First-principles data

Task: estimate the r²SCAN result for the tetragonal caesium pertechnetate(100) surface (9.0 Å thick).
Answer: surface formation energy 0.2 J/m²

Q: What does DFT-LDA give for the (001) surface of ZrCoGe (space group P4/nmm) (19.2 Å film) (remark: doubtful: it includes the strain energy of another functional's geometry)?
A: The surface formation energy is 1.7 J/m².